Simulation summary

HSE06 hybrid DFT predicts that a La dopant on a Zr site (La_Zr) in orthorhombic zirconium tungstate [No. 31] (1 in 4) has a theoretical widest band gap in the vicinity of the Fermi level of 3.890 eV, a theoretical energy gap between occupied and unoccupied states of 0.255 eV, a total spin magnetic moment of the cell of 1 μ_B and a largest single-site spin moment (m_max) of 0.268 μ_B. Experimentally, undoped ZrW2O8 (P213) has a band gap of 4.0 eV (powder).

HSE06 hybrid DFT gives an O dopant on a F site (O_F) in cubic F6Fr2NaTl [No. 225] (16.7% O) a theoretical widest band gap in the vicinity of the Fermi level of 3.146 eV, a theoretical energy gap between occupied and unoccupied states of 0.255 eV, a total spin magnetic moment of the cell of 1 μ_B and a largest single-site spin moment (m_max) of 0.803 μ_B.

rev-vdW-DF2 gives a monoclinic Ag2Au5Pd2(100) slab [No. 12] (8.5 Å film) a density of electronic states g(E) within roughly 0.2 eV on either side of the Fermi level of 0.282 states/eV per atom.

HSE06 hybrid DFT predicts that the (100) surface of Pt2Pd8Bi [C2/m] (20.7 Å film) has a theoretical band-gap energy of 0.00 eV.